* Ni3HfO5 (space group P21/c): r2SCAN+U volume 10.4 Å³ per atom